Computed values

Ge2BiSb3Te8 (No. 6)
functional: optB88-vdW
computed E_gap: 0.41 eV

ScZr2Rh4Zn (R-3m)
functional: HSE
computed E_gap: 0.00 eV

Zn2ZrSc (No. 225), (110) slab, 11.6 Å film
functional: HSE
computed E_gap: 0.00 eV

AlVF5 (No. 71), (001) slab, 11.3 Å film
functional: HSE
computed E_gap: 3.35 eV

In5PtY3 (No. 189), (10-10) slab, 19.2 Å film
functional: r²SCAN
computed E_gap: 0.00 eV

Ga2CuAgTe2Se2 (No. 5)
functional: GGA-PBEsol
remark: doubtful: the gap is so narrow that the bands may be crossed or inverted
computed E_gap: 0.12 eV

FeAs (iron monoarsenide), (001) thin film, about 9 Å thick, with P for the outermost As
functional: HSE
computed E_gap: 0.00 eV

Ta3Ge2 (P4/mbm), (100) surface, 3.4 Å film
functional: HSE03
computed E_gap: 0.00 eV

Sr2SbBr, (001) thin film, about 10 Å thick ({100} on the underlying cubic axes), with P for the outermost Sb
functional: HSE
computed E_gap: 1.72 eV

Y2CdZnAs2O2 (P-4m2)
functional: MS-PBEl
computed E_gap: 1.24 eV

YBiO4 (P2/c), (001) surface, 5.4 Å film
functional: HSE
computed E_gap: 3.18 eV

LiO3 (Imm2), (010) surface, 5.0 Å film
functional: HSE
computed E_gap: 0.00 eV